Calculated properties

Crystal	Symmetry	Case	Functional	Average distance from each atom to its closest neighbor [angstrom]	min. Ni–1NN distance [angstrom]	d_max from Ni to its first coordination shell [angstrom]
Al4PtNiCo10	Imm2	uniaxial strain ∥ [100]: -4.5%, transverse dimensions constant	GGA-PBEsol	2.373	2.396	2.522